Simulation summary

When CuPSZr(10$\bar{1}$1) (P3m1) is calculated with DFT-r2SCAN, the γ$_{surf}$ is 0.70 J/m^2.
When AlInO$_{3}$(10$\bar{1}$1) (P6$_{3}$/mmc) is calculated with r2SCAN+rVV10, the γ$_{surf}$ is 1.70 J/m^2.
We ran r2SCAN+rVV10 on BaSb$_{2}$Sc(110) (P2$_{1}$/c) and found that its γ$_{surf}$ is 0.69 J/m^2.
We ran DFT-r2SCAN on C$_{3}$Lu$_{2}$Y$_{2}$(310) (I2$_{1}$3) (remark: may be polar) and found that its γ$_{surf}$ is 1.57 J/m^2.